DFT results

CuInSe2 (P-4m2, no. 115) / revPBE0 / calculated smallest direct gap: 1.348 eV; vs measured: CuInSe2 (chalcopyrite, I-42d): band gap = 1.02 eV
AgAsSc2Se2 (I-4m2, no. 119) / HSE06 / calculated smallest direct gap: 2.424 eV / hole mass (harmonic mean over directions): 0.987 m_e
YScAl2N4 (P2/m), +2.4% biaxial strain in the (001) plane / evGW0@r²SCAN / calculated smallest direct gap: 1.933 eV
AsCsK2O4 (I-42m, no. 121) / TASK / calculated smallest direct gap: 6.343 eV